formula  space group  case  functional  remark  perpendicular strain ε_⊥ along the (001) normal [%]
AlAgCoTi  #99  under biaxial strain of -3.6% in the (001) plane  DFT-PBEsol  -  5.562
TlAuSe2  #119  under biaxial strain of -1% in the (001) plane  DFT-r2SCAN  -  1.264
Hf2SrBaO6  #123  under biaxial strain of +1.6% in the (001) plane  DFT-PBE  -  -0.696
SrMnCoAs2  I-4m2  -0.8% biaxial strain in the (001) plane  DFT-PBEsol  doubtful  1.832
Ruddlesden-Popper Mo2Sr3O7  #139  under biaxial strain of -2% in the (001) plane  DFT-PBE  -  1.620
ZrNbO4  #115  under biaxial strain of +1.2% in the (001) plane  DFT-PBEsol  -  -0.586
VScCa2O6  #87  under biaxial strain of -1% in the (001) plane  DFT-PBE  -  0.675
CuAgO2  #12  under biaxial strain of -3% in the (001) plane  DFT-PBE  doubtful: the result may have an error that comes from the set-up or the analysis  5.951
Ni6FeMn  #123  under biaxial strain of -0.75% in the (001) plane  DFT-PBE  -  0.826
Ti3SrBa2O9  #99  under biaxial strain of +2.4% in the (001) plane  DFT-PBEsol  -  -2.392
LaBiAl2O6  P42/mcm  -3% biaxial strain in the (001) plane  DFT-r2SCAN  -  2.740
Mo5Ge3  #140  under biaxial strain of -0.8% in the (001) plane  DFT-PBE  -  0.636
Ga2InAs3  #119  under biaxial strain of +1.2% in the (001) plane  DFT-PBEsol  -  -1.224
Sc5N4P  I4/m  +0.75% biaxial strain in the (001) plane  DFT-PBE  -  -0.382
Al7CuRu8  #139  under biaxial strain of +0.5% in the (001) plane  DFT-r2SCAN  -  -0.475
PrAlSn  I41md  -3% biaxial strain in the (001) plane  DFT-PBE  -  2.291
WO3  P-421m  +1.2% biaxial strain in the (001) plane  DFT-r2SCAN  -  -1.660
PbFe2BaO6  #123  under biaxial strain of -2.4% in the (001) plane  DFT-PBEsol  -  2.181
SnTiBa2O6  #123  under biaxial strain of +1% in the (001) plane  DFT-PBE  -  -0.656
L10 GaTi  -  under biaxial strain of +1.6% in the (001) plane  DFT-PBEsol  -  -1.458
rutile (TiO2)  -  under biaxial strain of -0.5% in the (001) plane  DFT-PBEsol  -  0.339
NiPtMn6N2  #123  under biaxial strain of -2.4% in the (001) plane  DFT (LDA)  -  1.254
YHfRu2  P4/mmm  -1.2% biaxial strain in the (001) plane  DFT-PBE  -  0.823
Pb3STe2  #139  under biaxial strain of -1.6% in the (001) plane  DFT-r2SCAN  -  0.293
delta′-Ti2N  -  under biaxial strain of +1.5% in the (001) plane  DFT-PBE  -  -0.895
CuZrSi2  #129  under biaxial strain of -2% in the (001) plane  DFT-PBE  -  2.126
In4YN5  #87  under biaxial strain of +1.5% in the (001) plane  DFT-r2SCAN  -  -1.274
Nb2SrPbO6  #123  under biaxial strain of -1.2% in the (001) plane  DFT-r2SCAN  -  0.861
OsK2Cl5Br  #107  under biaxial strain of -1.5% in the (001) plane  DFT-PBE  -  1.568
AlV2O4  #141  under biaxial strain of -0.5% in the (001) plane  DFT-PBE  -  0.462
VNbO4  I-4m2  +0.5% biaxial strain in the (001) plane  DFT-PBEsol  -  -0.963
Ta5Ge3  #140  under biaxial strain of +1.5% in the (001) plane  DFT-PBE  -  -1.283